[r2SCAN] ScZn8 (I4/mmm): spectral width of the hyperbolic regime = 0.00 eV, average interband ε₂ between 800 and 2500 nm = 66
[r2SCAN] Ga4Sr5 (C2/m): spectral width of the hyperbolic regime = 0.00 eV, average interband ε₂ between 800 and 2500 nm = 22
[r2SCAN] Pt7MgAs2 (I4/mmm): spectral width of the hyperbolic regime = 0.00 eV, average interband ε₂ between 800 and 2500 nm = 37
[r2SCAN] Ga4InPd3Sr2 (P-4m2): spectral width of the hyperbolic regime = 0.00 eV, average interband ε₂ between 800 and 2500 nm = 36
[r2SCAN] Sn2Au4MgBa (R-3m): spectral width of the hyperbolic regime = 0.00 eV, average interband ε₂ between 800 and 2500 nm = 53
[r2SCAN] PbPdPr (P-62m): spectral width of the hyperbolic regime = 0.00 eV, average interband ε₂ between 800 and 2500 nm = 34
[r2SCAN+rVV10] Bi3Pd4MgBa2 (P-4m2): spectral width of the hyperbolic regime = 0.00 eV, average interband ε₂ between 800 and 2500 nm = 28
[r2SCAN] La2Mg4RhPt (Amm2): spectral width of the hyperbolic regime = 0.00 eV, average interband ε₂ between 800 and 2500 nm = 33
[r2SCAN] PtPd3B (Immm): spectral width of the hyperbolic regime = 0.00 eV, average interband ε₂ between 800 and 2500 nm = 41
[r2SCAN] Pd7La3B2 (R-3m): spectral width of the hyperbolic regime = 0.00 eV, average interband ε₂ between 800 and 2500 nm = 34
[r2SCAN] Ir3Ca2Ge (R-3m): spectral width of the hyperbolic regime = 0.00 eV, average interband ε₂ between 800 and 2500 nm = 53
[r2SCAN] MgRhGa (P-6m2): spectral width of the hyperbolic regime = 0.09 eV, average interband ε₂ between 800 and 2500 nm = 12